Calculated properties

Cr(110) contact to monolayer ZrS₃ / r²SCAN+rVV10 with HSE06 band edges (remark: the sheet didn't stay whole; this method failed a lab check: a barrier's change between two contacts, against spectra) / Schottky barrier Φn: -0.0687 eV / Schottky barrier Φp: 2.09 eV